First-principles data

Task: estimate the DFT-r2SCAN result for AlFe8Ta2Ti [P3m1].
Answer: magnetisation 1.12 T and spin polarisation at Fermi level 19 %

Q: What does DFT-r2SCAN give for RhScAs [Pnma]?
A: The absorption of a small sphere in water (400 to 700 nm) is 12 μm²/μm³ and the absorption of a small sphere in water (700 to 1350 nm) is 4.4 μm²/μm³.

Q: What does r2SCAN+U give for V3O7P [R3m]?
A: The effective density of valence states at 300 K is 2.5e+20 per cm³, the distance to the next valence band of its spin is 0.00 eV and the distance to the valence top of the other spin is 2.51 eV.

Q: What does DFT-r2SCAN give for CsC6 [P63/mmc]?
A: The plasma frequency is 4.89 eV, the rms Fermi velocity is 7.47 ×10⁵ m/s, the resistivity times mean free path is 16.1 ×10⁻¹⁶ Ω m², the lowest plasma frequency is 2.35 eV, the highest plasma frequency is 5.75 eV and the resistivity times mean free path along best axis is 12.1 ×10⁻¹⁶ Ω m².